Calculated properties

Compound  Case  Method  Remark  Result
c-[C(CH(CH$_{3}$)$_{2}$)CH(O)CHC(CH$_{2}$)CHCH] adsorbed on Ru(0001)  -  rev-vdW-DF2  -  net charge of the adsorbed species by Bader analysis -0.91 e; adsorption-induced work function change at a coverage of one adsorbate per 1.59 nm² -0.76 eV; harmonic ν$_{max}$ of the adsorbate 3050 cm-1
cyclo[C(CCH)CCHCHCHCH] adsorbed on Mo(110) precovered with 10.7 O per nm²  1.12 nm² cell  rev-vdW-DF2  the layer rearranges into a higher form than its reference, and a lower one may exist; the layer has a lower arrangement that the search missed  net charge of the adsorbed species by Bader analysis -1.21 e; adsorbate-induced work function change -0.72 eV; harmonic ν$_{max}$ of the adsorbate 3153 cm-1